DFT results

Compound; Symmetry; System; Method; Remark; Result
ZnTiNb2O8; P2; V(Nb) (q = 0) (4-fold site), 24-atom cell; r2SCAN meta-GGA; -; "mean outward NN displacement Δr around the defect 0.107 angstrom; max. displacement of host atoms 0.204 angstrom"
ScAgZn2; Fm-3m; (110) surface, 4.5 Å film; DFT (PBEsol); -; surface energy per unit area 1.3 J m-2
(100)-oriented Hf2WSi2 surface; P4/mbm; 6.6 Å film; r2SCAN meta-GGA; -; workfunction 4.1 eV
Ti3TaSn2; P-3m1; neutral Sn-on-Ta antisite, 54-atom cell; optB88-vdW; -; mean density of states in a window of roughly ±0.4 eV centred on E_F 0.873 states/eV per atom
SnGeTe2; R3m; sheet, 1 layer; rev-vdW-DF2; doubtful; electron affinity (EA) 4.6 eV
Hf4ZnAlN2; P-6m2; -; AM05; -; mean density of states in a window of roughly ±0.2 eV centred on E_F 0.300 states/eV per atom
ScSi2NbO8; I-4; Ga(Si) (site 2 of 2), 1 in 4; DFT (PBEsol); -; "total spin magnetic moment of the cell 0.963 Bohr magnetons; max. atomic spin moment m_s 0.087 Bohr magnetons"
ordered Cs0.5Rb0.5AuO; Immm; -; B3LYP; -; calculated electronic band gap 3.0 eV
Pt2Se3Te; Pm; sheet, 3 layers; r2SCAN+D3(BJ); doubtful; workfunction 4.3 eV
FeSi-type RuSi; P213; Ir substituting for Ru, 1 in 16; N12; doubtful: the moment doesn't fit the electron count, so bands are partly filled on this k-mesh; "total spin magnetic moment of the cell 0.557 Bohr magnetons; max. atomic spin moment m_s 0.068 Bohr magnetons"
silver (Ag); -; Pt(Ag), 1 in 27; WC; doubtful; mean density of states in a window of roughly ±0.4 eV centred on E_F 0.330 states/eV per atom
potassium pyrovanadate (K4V2O7); C2/m; Se(O) (site 1 of 3), 14.3% Se; r2SCAN meta-GGA; -; "calculated largest eigenvalue gap in the neighborhood of the Fermi level 2.934 eV; calculated ε(lowest unoccupied) − ε(highest occupied) 2.934 eV"
ordered Hf0.6Zr0.2Ti0.2Se2; Cm; atomically thin sheet, 1 layer; r2SCAN+D3(BJ); -; cleavage energy 0.4 J m-2
Ag3Al5; P-4m2; Zn(Ag) (next to 4 Ag and 8 Al), 1 in 12; HSE06 hybrid DFT; -; substitution energy 0.1 eV
(001)-oriented ScSbO4 surface; P21/c; 13.2 Å film; DFT (PBEsol); -; electron affinity (EA) 4.8 eV
(11-20)-oriented Nb2CP MAX phase surface; -; 6.5 Å film; r2SCAN meta-GGA; -; surface energy per unit area 2.5 J m-2
Hg3S2Se; Cmc21; (010) surface, 10.9 Å film; DFT (PBEsol); -; electron affinity (EA) 5.0 eV
Cd2HgSe2Te; Cm; Hg(Cd) (q = 0) (next to 2 Se and 2 Te), 36-atom cell, from the pure elements; r2SCAN meta-GGA; -; formation energy 0.9 eV
La2ScZrAs4; P2/m; neutral Zr vacancy, 32-atom cell; DFT (PBEsol); -; mean density of states in a window of roughly ±0.4 eV centred on E_F 0.296 states/eV per atom
MgNi2Ga; -; (110) slab, about 8 Å thick; HSE06 hybrid DFT; doubtful; mean density of states in a window of roughly ±0.2 eV centred on E_F 0.331 states/eV per atom
Ag2AsSe3; Imm2; (010) surface, 12.0 Å film; r2SCAN+SOC; doubtful; workfunction 5.4 eV
Ru4Rh3Co5; P3m1; -; r2SCAN meta-GGA; -; "mean density of states in a window of roughly ±0.4 eV centred on E_F 1.027 states/eV per atom; spin polarization around the Fermi energy -8.30 %; max. atomic spin moment m_s 1.998 Bohr magnetons"
ordered ScP0.5As0.5; P63/mmc; -; MACE-MPA-0 (machine-learned potential); -; V/N 20 Å³/atom
stibnite antimony trisulfide; Pnma; As(S) (2-fold site), 1 in 24; DFT-LDA; doubtful: it includes the strain energy of another functional's geometry; substitution energy 1.8 eV